Within rev-vdW-DF2, La2TeI2 (#166) is found to have a volumetric mass density of 5.73 g cm⁻³, a ΔE vs. competing phases of -1 meV per atom and a N(EF) of 0.56 per eV per atom. Fe3Se2S4 (#14) was studied in r2SCAN, where its mean atomic volume equals 14.5 Å^3/atom. Within PBE with spin-orbit coupling, PbInNbS2 (#160) is found to have an average spin-splitting energy ΔE at EF in PBE of 183 meV. Within r²SCAN+rVV10, Ca3GeN (#62) is found to have a signed spin polarisation of the current (majority +, minority −) of 0.0 %, a r.m.s. velocity on the Fermi surface of 6.48 10⁵ m/s, a ħω_p (minimum over directions) of 0.30 eV, a bulk resistivity times mean free path, ρ0λ of 51.1 10⁻¹⁶ Ω m², a ρ0λ along the optimal transport axis of 18.4 10⁻¹⁶ Ω m² and a maximum plasma frequency of 5.09 eV. Within r2SCAN, Ti4InAlN2 (#164) is found to have a volumetric mass density of 5.48 g cm⁻³, a ΔE vs. competing phases of 6 meV per atom, a cohesive energy Ec of 5.53 eV per atom and a N(EF) of 0.45 per eV per atom. Rb2CdSiTe4 (#121) was studied in r²SCAN+rVV10, where its lowest optical phonon frequency equals 41 1/cm, its maximum zone-center phonon frequency with LO-TO splitting equals 358 1/cm and its vibrational frequency of rubidium moving in phase with its own copies equals 78 1/cm. Within r2SCAN, Cs2ZrAs2O6 (#164) is found to have a computed bandgap of 3.51 eV. Within r²SCAN+rVV10, calcium bromide iodide (#62) is found to have a mean atomic volume of 37.5 Å^3/atom.